DFT results

With MACE-MPA-0 (machine-learned potential), we obtain for Sr3Rh2O7 [I4/mmm] a formation energy of -1.9 eV per atom. Calculations on MoSi2-type Au2Al with SevenNet-0 (machine-learned potential) (remark: without LO-TO splitting) yield a highest zone-center phonon of 168 cm⁻¹.